La6CuAuAl6Si4 (No. 189), +1.5% biaxial strain in the (0001) plane
functional: SevenNet-0 (machine-learned potential)
volume per atom: 22.6 A^3/atom